A Ga atom (with a share of the trapped electrons; neighbours O at 1.88, 1.94 and 1.97 Å; nearest metal Zn at 2.44 Å; 1.76 Å from the defect) at an O vacancy (charge 0; the missing O was bonded to 1 In, 1 Ga and 2 Zn; nearest metals Zn at 1.7 Å, Ga at 1.8 Å, Zn at 2.3 Å, In at 2.4 Å and Zn at 2.9 Å) in amorphous InGaZnO4 (cooled at 3 K/ps) was studied in r2SCAN ΔSCF (remark: not checked against measurements; a learned potential made the glass), where its Ga 2p BE shift vs. mean Ga BE of the defect-free film equals -0.19 eV.

A Ga atom (bonded to 4 O at 1.79 to 1.95 Å; 2.2 Å from the defect's centre; 0.4 Å into the amorphous InGa3Zn2O8 from the interface) at an O vacancy with added 2 H (charge +4; 1.1 Å into the amorphous Al2O3 from the interface) in a stack of amorphous Al2O3 film on amorphous InGa3Zn2O8 was studied in r2SCAN ΔSCF on HSE06 geometries (remark: atoms' shifts narrowly missed their lab check; one small model of the interface; includes a wider rearrangement of the stack; atoms move off their sites; the passivant doesn't stay bonded at the defect), where its ΔE_B(Ga 2p) relative to the same atom in the defect-free system equals 0.97 eV.

Within HSE06 ΔSCF on r2SCAN geometries, a Ga atom (neighbours O at 1.82, 1.82 and 1.88 Å; H at 1.64 Å; nearest metal Zn at 2.80 Å; 1.64 Å from the defect) at an O vacancy holding two H (charge 0; as two H on metals; the missing O was bonded to 2 Ga and 1 Zn; nearest metals Ga at 1.8 Å, Zn at 2.0 Å, Zn at 2.5 Å, Zn at 2.6 Å and Zn at 3.5 Å) in non-crystalline Ga-Zn oxide of metal composition Ga:Zn = 1:2 (remark: not checked against measurements; a learned potential made the glass; includes a lasting rearrangement of the glass) is found to have a Ga 2p BE shift vs. mean Ga BE of the defect-free film of -0.16 eV.

The Cl-C pair (Cl_{O}–C_{O}) in monoclinic Ga2O3 (charge -1, on the O site with 4 Ga at 1.87 to 2.07 Å and the O site with 3 Ga at 1.84 to 1.94 Å, atom: Ga with 1 C at 1.95 Å, 4 O at 1.98 to 2.09 Å and 1 Cl at 2.50 Å, 1.9 Å from the defect) was studied in HSE06 ΔSCF on r2SCAN geometries (remark: such values missed their lab check, which had only other elements), where its Ga 2p BE shift referenced to the same crystallographic site in the pristine host equals -1.07 eV and its Ga 2p binding energy minus its site-averaged value in the defect-free lattice equals -1.12 eV.

Within HSE06 ΔSCF, a Ga atom (bonded to 3 N at 1.97 to 2.01 Å; 1.9 Å from the defect's centre; 5.9 Å into the Al0.25Ga0.75N from the interface at the Ga face (0001) of Al0.25Ga0.75N) at an N vacancy (charge 0; spin moment 1 μB; 6.1 Å into the Al0.25Ga0.75N from the interface at the N face (000-1) of Al0.25Ga0.75N) in a stack of Al0.25Ga0.75N(0001)–Al2O3 interface structure (remark: atoms' shifts narrowly missed their lab check; one small model of the interface; the glass has partly ordered; the mean of any spin-split line) is found to have a ΔE_B(Ga 2p) relative to the same atom in the defect-free system of -0.45 eV.

Within r2SCAN ΔSCF, a Ga atom (neighbours O at 1.87, 1.90, 1.91, 1.93 and 2.29 Å; nearest metal Ga at 3.10 Å; 3.94 Å from the defect) at an O vacancy (charge +2; the missing O was bonded to 1 In and 2 Ga; nearest metals In at 2.1 Å, Ga at 2.2 Å, Ga at 2.3 Å, Ga at 2.7 Å and Ga at 3.2 Å) in non-crystalline In-Ga oxide of metal composition In:Ga = 1:1 (remark: not checked against measurements; a learned potential made the glass; includes a lasting rearrangement of the glass; without the cell's charged background, about 0.2 eV higher per unit of positive charge) is found to have a Ga 2p BE shift vs. mean Ga BE of the defect-free film of -0.06 eV.

Within HSE06 ΔSCF on r2SCAN geometries, a Ga atom (with a share of the trapped electrons; neighbours O at 1.86, 1.92 and 1.96 Å; nearest metal Zn at 2.57 Å; 1.54 Å from the defect) at an O vacancy (charge 0; the missing O was bonded to 1 Ga and 2 Zn; nearest metals Ga at 1.5 Å, Zn at 1.6 Å, Zn at 2.0 Å, Zn at 3.5 Å and Zn at 3.6 Å) in amorphous In-Ga-Zn-O (In:Ga:Zn = 1:1:2) (remark: not checked against measurements; a learned potential made the glass) is found to have a Ga 2p BE shift vs. mean Ga BE of the defect-free film of -0.23 eV.

Within HSE06 ΔSCF on r2SCAN geometries, a Ga atom (neighbours O at 1.83, 1.87, 1.88 and 1.92 Å; nearest metal Ga at 2.73 Å; 2.25 Å from the defect) at an O vacancy (charge +2; the missing O was bonded to 2 Ga and 1 Zn; nearest metals Zn at 2.0 Å, Ga at 2.2 Å, Ga at 2.3 Å, Ga at 2.5 Å and Ga at 3.3 Å) in amorphous In-Ga-Zn-O (In:Ga:Zn = 2:1:1) (remark: not checked against measurements; a learned potential made the glass; without the cell's charged background, about 0.2 eV higher per unit of positive charge) is found to have a Ga 2p BE shift vs. mean Ga BE of the defect-free film of 0.98 eV.